r2SCAN with semicore states gives an O atom (bonded to 2 In and 2 Zn at 2.06 to 2.14 Å) in amorphous 5:1:3 indium-gallium-zinc oxide (sample 4, generated by quenching, no defect introduced) (remark: such values missed their lab check; a learned potential made the glass) a ¹⁷O C_Q of -1.72 MHz.
r2SCAN on HSE06 geometries gives a C_i center in beta-Si3N4 [P63/m] (charge 0, spin 1, about Cs symmetry, nucleus: Si with 4 N at 1.73 to 1.74 Å, 5.25 Å from the atom with the most spin) a ∫(ρ↑ − ρ↓) dV over the atom's Voronoi cell of 0.003 electrons.